Calculated properties

## polar orthorhombic (Pca21) ZrO2 with Dy on 12.5% of the cation sites and compensating vacancies on 3.12% of the O sites, stress-free, one quasi-random Zr28Dy4O62 cell
r2SCAN+rVV10 results
remark: a more distorted form of the stress-free polar phase is lower
mean Z* of Dy: 4.01 e
mean Z* of Zr: 5.30 e
mean Z* of O: -2.65 e

## Hf0.5Zr0.5O2 (polar orthorhombic Pca2₁) doped with Dy on 12.5% of the cation sublattice and charge-balanced by vacancies on 3.12% of O sites, zero stress, one Hf14Zr14Dy4O62 special quasirandom structure (SQS)
r2SCAN+rVV10 results
mean Z* of Dy: 3.97 e
mean Z* of Hf: 5.17 e
mean Z* of Zr: 5.28 e
mean Z* of O: -2.61 e

## Hf0.5Zr0.5O2 (polar orthorhombic Pca2₁) doped with Dy on 18.8% of the cation sublattice and charge-balanced by vacancies on 4.69% of O sites, zero stress, one Hf13Zr13Dy6O61 special quasirandom structure (SQS)
r2SCAN+rVV10 results
remark: the polar phase is strongly distorted; a more distorted form of the stress-free polar phase is lower
mean Z* of Dy: 3.97 e
mean Z* of Hf: 5.15 e
mean Z* of Zr: 5.23 e
mean Z* of O: -2.60 e